{"formula": "cubic As1 Pd1 S1", "sg": "P2₁3", "case": "r2SCAN structure", "xc": "LAK + Boltzmann transport with a constant relaxation time", "remark": "the same calculation in r2SCAN missed its lab check on Hall coefficients for a constant mean free path; the mean Hall coefficient's sign depends on the scattering that is assumed", "normal Hall coefficient at 295 K (low field, negative for n-type conduction) [×10⁻¹⁰ m³/C]": -4.76}
{"formula": "orthorhombic copper tin telluride (Cu₂SnTe₃)", "sg": "Imm2", "case": "r2SCAN structure, axes a < c < b", "xc": "r²SCAN+SOC + Boltzmann transport with a constant relaxation time", "remark": "the same calculation in r2SCAN missed its lab check on Hall coefficients for a constant mean free path; without dispersion, so weakly bound layers or chains may lie too far apart; its Fermi surface is small, so slight doping could change this greatly; it has a gap, or nearly one, in some functional, so may be no metal; a component's sign depends on the scattering that is assumed; so anisotropic that a polycrystal's value can lie far from the mean", "ordinary R_H at 295 K (H ∥ a, low-field limit, negative if electron-like) [×10⁻¹⁰ m³/C]": -167, "ordinary Hall coefficient R_0 at 295 K in a weak field parallel to b (negative for electron-like carriers) [×10⁻¹⁰ m³/C]": -134, "295 K low-field ordinary Hall coefficient (B along c, electrons negative, holes positive) [×10⁻¹⁰ m³/C]": -227, "orientationally averaged weak-field ordinary Hall coefficient at 295 K [×10⁻¹⁰ m³/C]": -176}